Calculations on TmZn (Pm-3m) with PET-OMat-S (machine-learned potential) (remark: without LO-TO splitting) yield a highest phonon wavenumber at q = 0 (without LO–TO splitting) of 129 cm⁻¹.

With PBE+D3(BJ), we obtain for rhombohedral HgPbSeTe (R3m) (remark: without LO-TO splitting) a highest phonon wavenumber at q = 0 (without LO–TO splitting) of 152 cm⁻¹.

Calculations on rhombohedral Fe$_3$Co$_3$S$_8$ (R$\bar{3}$m) with SevenNet-0 (machine-learned potential) (remark: without LO-TO splitting) yield a highest phonon wavenumber at q = 0 (without LO–TO splitting) of 378 cm⁻¹.

Calculations on rhombohedral BaPbF$_2$Cl$_2$ (R$\bar{3}$m) with PET-MAD-S 1.6 (machine-learned potential) (remark: without LO-TO splitting) yield a highest phonon wavenumber at q = 0 (without LO–TO splitting) of 216 cm⁻¹.